Crystal; Space group; System; Functional; Result
KAuCdS2; No. 13; at the lattice parameters of KAuCdSe2; GGA-PBEsol; "shear modulus (Hill average) 6.48 GPa; Young's modulus (Hill average) 16.70 GPa; Poisson's ratio (Hill average) 0.289; longitudinal speed of sound in a polycrystal 2.103 km/s; transverse speed of sound in a polycrystal 1.146 km/s"
SrCu4Sn; No. 216; -; PET-OMAD-S (machine-learned potential); "shear modulus (Hill average) 38.68 GPa; Young's modulus (Hill average) 101.0 GPa; elastic constant C11 126.3 GPa; elastic constant C12 66.91 GPa; elastic constant C44 46.15 GPa; Poisson's ratio (Hill average) 0.306"
SrBa2PbTe4; No. 10; -; SevenNet-l3i5 (machine-learned potential); "shear modulus (Hill average) 14.34 GPa; Young's modulus (Hill average) 36.96 GPa; Poisson's ratio (Hill average) 0.288; longitudinal speed of sound in a polycrystal 2.948 km/s; transverse speed of sound in a polycrystal 1.608 km/s; elastic Debye temperature 155.6 K"
thorium nitride fluoride; No. 166; -; SevenNet-0 (machine-learned potential); "shear modulus (Hill average) 46.69 GPa; Young's modulus (Hill average) 122.9 GPa; elastic constant C11 216.0 GPa; elastic constant C12 108.1 GPa; elastic constant C13 68.33 GPa; elastic constant C33 131.5 GPa"